* amorphous In-Ga-Zn oxide (In:Ga:Zn = 2:3:1), Ga atom (bonded to 5 O at 1.85 to 2.33 Å), defect-free, quenched sample 4: r2SCAN (remark: such values missed their lab check; a learned potential made the glass; the sign means little, as η is near 1) ⁷¹Ga quadrupolar coupling constant C_Q -15.9 MHz, electric field gradient asymmetry parameter 0.92